LaAgCuGa3 [P-6m2]
functional: r2SCAN
resistivity at 300 K: 20 μΩ cm

orthorhombic Ir3 Li3 Si2 Sn1 Ti3 [Imm2, orthorhombic], +2.25% (100) biaxial strain
functional: PBEsol
lowest optical phonon at the zone centre (negative if imaginary): 97.02 cm⁻¹

Pb2Cd2S3Te [Pm], +1.5% uniaxial strain along [010]
functional: HSE06
calculated band gap: 1.8 eV

tetragonal Cu1 Ir1 Ni1 [I4mm, tetragonal]
functional: HSE06
bulk modulus: 216 GPa